Computed values

Q: What does r2SCAN+rVV10 give for AuS in C2/m?
A: The minimum Au–S interatomic distance is 2.33 Å.

Task: estimate the r2SCAN+rVV10 result for BaKSeBr in P4/mmm, No. 123.
Answer: minimum Ba–Se interatomic distance 3.27 Å and minimum K–Br interatomic distance 3.27 Å

Q: What does r²SCAN give for La2SnSi2 in P4/mbm?
A: The shortest Si–Si distance is 2.37 Å, the minimum Sn–Si interatomic distance is 3.06 Å and the minimum La–Si interatomic distance is 3.16 Å.

Task: estimate the r2SCAN+U result for Fe<sub>3</sub>CrV<sub>2</sub>P<sub>6</sub>O<sub>24</sub> in P1, No. 1.
Answer: minimum P–O interatomic distance 1.50 Å, minimum Fe–O interatomic distance 1.90 Å, minimum Cr–O interatomic distance 1.92 Å and minimum V–O interatomic distance 2.03 Å